Calculated properties

According to r2SCAN meta-GGA, an O atom (bonded to 2 In, 1 Ga and 1 Zn; 2.55 Å from the defect) at an O vacancy (charge +2; the missing O was bonded to 1 In, 2 Ga and 1 Zn; nearest metals Ga at 2.1 Å, In at 2.2 Å, Ga at 2.3 Å, Zn at 2.4 Å and Ga at 3.6 Å) in a-InGaZnO4 cooled at a rate of 270 × 10¹² K/s (remark: not checked against measurements; a learned potential made the glass; without the cell's charged background, about 0.2 eV higher per unit of positive charge; with the core hole its sign may differ) has an initial-state O 1s binding-energy shift (relative to its element's mean in the defect-free film) of 0.62 eV and an initial-state O 1s binding-energy shift (relative to the same atom without the defect) of 0.59 eV.